1. hydroxylated m-HfO2(-111) with terminal and bridging OH coverages of 2.3 and 2.3 nm⁻², C atom (in C5H5Hf; bonded to H, 2 C and Hf; one of 5 alike) of the adsorbed product of the step O-H* + (O)2Hf(C5H5)(NMe2)* → (O)3Hf(C5H5)* + HNMe2 (earlier: HfCp(NMe2)3 binds at O-H and loses NMe2 as HNMe2, then the grafted group loses NMe2 as HNMe2 to another O-H), areal coverage of 0.76 per square nanometer: PBEsol ΔSCF on r²SCAN+rVV10 geometries (remark: its lab check passed, but had no case like this; the product may have lower forms) core-level C 1s binding energy (from the vacuum level of the adsorbate-free surface, calibrated to one measured line) 290.10 eV
2. Al vacancy on Al-terminated D513 Ni2Al3(10-11), unreconstructed surface, lowest-energy termination: DFT-PBEsol (remark: not checked against measurements) effective formation energy (against the bulk, stoichiometric crystal at 300 °C) 0.48 eV
3. hydroxylated α-cristobalite SiO2(101) (single silanols, 4.9 OH/nm²), Mo atom (in C3H7Cl3MoO; bonded to O and 3 Cl, and to 2 O of the surface) of the adsorbed product of the step O-MoCl4* + iPrOH → O-MoCl3(OiPr)* + HCl (earlier: MoCl5 binds at O-H and loses Cl as HCl), areal coverage of 0.61 per square nanometer: PBEsol ΔSCF on r²SCAN+rVV10 geometries (remark: not checked against measurements; the product may have lower forms; about the mean of a spin-split line; functionals disagree widely; less sure for a transition metal in a compound) core-level Mo 3d5/2 binding-energy shift (relative to Mo bonded to 6 C in gaseous hexacarbonylmolybdenum) 2.70 eV
4. reactant complex (RC) for the insertion reaction CuCl + SiCl2 → Cu(SiCl3) in the gas phase, S = 0: ωB97M-V//ωB97X-D3(BJ) (remark: not checked against measurements) enthalpy at 298 K relative to the separated reactants -140.0 kJ/mol
5. the aqueous cleavage of the Si-O bond of SiF3-OSO2OH (a cluster model of SiO2 in sulfuric acid) by HF2⁻, 3 further explicit waters, etchant at 1 mol/L, an alternative to the lowest path found, associative path: PBE0-D3(BJ)/SMD//B3LYP-D4 (remark: this method missed its lab check; rough, as a constrained structure stands in for a saddle) Gibbs energy barrier at 25 °C (largest rise from the reactants or any minimum reached first) 28.0 kJ/mol
6. rock-salt LuS, Fuchs–Sondheimer p = 0, no grain-boundary scattering, averaged over orientations: r²SCAN+SOC + a Boltzmann size-effect model (remark: not checked against measurements; its bulk resistivity comes from a calculation that missed its lab check; the phonons aren't converged) square-wire resistivity at 295 K (5 nm wide) 46.1 μΩ cm, square-wire resistivity at 295 K (10 nm wide) 36.3 μΩ cm, square-wire resistivity at 295 K (20 nm wide) 31.8 μΩ cm, square-wire resistivity at 295 K (50 nm wide) 29.3 μΩ cm
7. rutile SnO2, diffusion of Sn-site Ti via Sn vacancies, path: the lowest for long-range travel along one line, charge -4: DFT-r2SCAN (remark: not checked against measurements) migration barrier at a hydrostatic volume change of -1.5% 3.319 eV, migration barrier at a hydrostatic volume change of +1.5% 3.305 eV, migration barrier at -2% biaxial strain in the (001) plane 3.321 eV, migration barrier at +2% biaxial strain in the (001) plane 3.139 eV, migration barrier at -1% strain under uniaxial stress along [100] in the most favourable orientation 3.234 eV, migration barrier at +1% strain under uniaxial stress along [100] in the most favourable orientation 3.222 eV
8. CaF2 [Fm-3m], fluorite-type structure, in tension along [100], other stresses relaxed: DFT-r2SCAN volume change (at 1% tensile strain) 0.6 %, volume change (at 2.5% tensile strain) 1.4 %, volume change (at 5% tensile strain) 2.9 %, volume change (at 7.5% tensile strain) 4.4 %, volume change (at 10% tensile strain) 6.1 %
9. a Ga dangling bond (backed by two As and one O) near the interface of Al2O3 on Ga-terminated GaAs(001), 0.8 Å into the GaAs from interface 1, the upper cation-terminated (001) face of GaAs against Al2O3, total charge +1, reaction: Ga-H → bare Ga + H in a nearby bond: DFT-r2SCAN (remark: one path at one site in one model; the bonds that change differ from those named; not checked against measurements) energy of the transition state relative to the neutral passivated site alone and a hole at the valence edge of GaAs 1.50 eV
10. adlayer of CuCp on Cu(111), 0.9 nm² surface supercell: rev-vdW-DF2 (remark: not checked against measurements) mean formation energy per adsorbate (1.1 per nm², against Cu(s), CH4(g) and H2(g)) 5.83 eV, mean formation energy per adsorbate (3.3 per nm², against Cu(s), CH4(g) and H2(g)) 5.71 eV, mean formation energy per adsorbate (4.4 per nm², against Cu(s), CH4(g) and H2(g)) 5.91 eV
11. 4H-SiC, point defect Fe_i, total spin moment of 1 μB in the -1 charge state and 0 μB in the -2 charge state: HISS (remark: such barriers missed their lab check, and real ones can be far lower) classical capture barrier from the configuration-coordinate curves (electron capture at charge -1) 0.03 eV, Marcus capture barrier (electron capture at charge -1) 0.03 eV
12. OH on the Si(100)-(2×1):Cl surface, one Cl on every dimer atom, coverage 0.85 per nm², reacted: its O on 2 Si, inserted into a surface bond, and in the surface 1 Si-Si bond opened: rev-vdW-DF2//r²SCAN+rVV10 (remark: not checked against measurements; electrons probably enter the slab's conduction band, so it's sensitive to the cell and method; other products may be lower) reactive adsorption energy from the gas (negative if exothermic) -2.95 eV
13. MoO(CH2CHCHCH2)(ads) → Mo(CH2CHCHCH2)(ads) + O(ads) on the Mo(110) surface: harmonic transition-state theory on optB88-vdW//rev-vdW-DF2 (remark: the same calculation in rev-vdW-DF2 missed its lab check on barriers; no saddle was found on the path) log10 of the backward rate constant in s⁻¹ (300 °C, per site at unit coverages) 7.3
14. gaseous Si(CH3)3(OC(CH3)(CHC(CH3)(O))), p = 10 Pa, p(N2) = 100 Pa: unimolecular rate theory on CCSD(T)//PBE0-D3(BJ) (remark: the same calculation in ωB97M-V missed its lab check on main-group rates; faster routes may be missing) log10 of an upper bound on the total one-step unimolecular decomposition rate in s⁻¹ (100 °C) -29.4, log10 of an upper bound on the total one-step unimolecular decomposition rate in s⁻¹ (200 °C) -19.4, log10 of an upper bound on the total one-step unimolecular decomposition rate in s⁻¹ (300 °C) -12.7, log10 of an upper bound on the total one-step unimolecular decomposition rate in s⁻¹ (400 °C) -7.9, temperature at which an upper bound on the total one-step unimolecular decomposition rate reaches 0.01 s⁻¹ 590 °C
15. 2H-MoS2 [P63/mmc], C on S's site, 2H polytype, at the measured lattice, charge 0, atom: Mo with 1 C at 2.02 Å and 5 S at 2.41 to 2.44 Å, 2.0 Å from the defect: DFT-r2SCAN Bader charge of Mo (ground state) 1.32 e, change in the Bader charge of Mo (from the perfect crystal) 0.06 e
16. AlIr [Pm-3m, #221], point defect V_Al^0, referenced to elemental Al: DFT-r2SCAN (remark: not checked against measurements; the real crystal is probably full of vacancies, unlike this ideal one) formation energy 1.42 eV
17. aqueous cleavage of the Si-Si bond of Si(AsH2)(SiH3)(OH)-SiH3 (a cluster model of silicon with arsenic) by water, 3 additional explicit water molecules, pure water, direct pathway without an adduct: PBE0-D3(BJ)/SMD//B3LYP-D4 (remark: this method missed its lab check) Gibbs energy of the reactant complex relative to the separated reactants (25 °C) 7.4 kJ/mol, Gibbs energy of the first transition state relative to the separated reactants (Si-O forms, Si-Si breaks and H transfer, 25 °C) 107.6 kJ/mol, Gibbs energy of the intermediate relative to the separated reactants (with the bond broken and a new group on the center, 25 °C) 91.4 kJ/mol, Gibbs energy of the product complex relative to the separated reactants (25 °C) -60.1 kJ/mol
18. wurtzite GaN with Zn on 12.5% of the cation sites and Hf on 12.5% of the cation sites, stress-free, one quasi-random Ga36Zn6Hf6N48 cell: r²SCAN+rVV10 mean Bader charge of Ga 1.66 e, mean Bader charge of Hf 2.33 e, mean Bader charge of Zn 1.11 e, mean Bader charge of N -1.67 e
19. TiN [Fm-3m, #225], under uniaxial tension along [111], all other stress components relaxed: DFT-r2SCAN stiffness of the softest long-wavelength acoustic wave (at 15% tensile strain) 57.7 GPa
20. rhombohedral YOF, point defect Si_i: r²SCAN with HSE06 band edges (remark: a lower state may be missing; the host's gap may be too narrow) transition level above valence band (+2/0) 4.78 eV, transition level below conduction band (+2/0) 1.86 eV
21. the gas-phase dissociation iPr-fmd → (CH3)2CHNCHNC(CH3)2 + H, parent molecule: the neutral radical of the N,N'-diisopropylformamidinato ligand: CCSD(T)//ωB97X-D3(BJ) (remark: not checked against measurements) bond dissociation energy at 0 K 1.40 eV
22. bare alpha-Al2O3(0001), ligand transfer O* + COCl2 → O-COCl* + Cl*, which hands Cl to a top Al atom (originally bonded to 3 O), surface unit cell of 1.37 nm²: ωB97M-V//r²SCAN+rVV10 (remark: not checked against measurements; the barrier may be largely the molecule's release from another site) activation barrier (from the adsorbed state) 0.92 eV, transition-state energy (relative to the separated reactants) -0.08 eV, reverse barrier 2.37 eV
23. the reaction RuH2(PF3)3* → RuH2(PF3)2* + PF3* on Ru/Si-terminated CsCl-type RuSi(110): r²SCAN+rVV10//rev-vdW-DF2 (remark: the same calculation in rev-vdW-DF2 missed its lab check) activation barrier from the adsorbed reactant 0.71 eV
24. extra tin atom in sp² amorphous BN, mean over the most stable site of each cell: DD-PBE0 on r²SCAN geometries (remark: not checked against measurements; the glass is a bond-switching model; the guest binds to a flaw of the glass in some cells; an electronic state is unsure; this method may prefer other sites) transition level above valence band (+2/0) 2.28 eV